Calculated properties

[HSE06] Si on Hf's site near the interface of orthorhombic Hf0.5Zr0.5O2(100) on amorphous SiO2, 6.3 Å into the orthorhombic Hf0.5Zr0.5O2 from interface 1, at a site bonded to 7 O (remark: one site in one model; a metastable level; this method missed its lab check; includes rebonding): optical (-1 → 0) transition level above the o-Hf0.5Zr0.5O2 VBM = 2.64 eV, Franck-Condon shift in the final state of the -1 → 0 charge transition = 2.48 eV, total mass-weighted displacement, 0/-1 = 7.3 amu^½ Å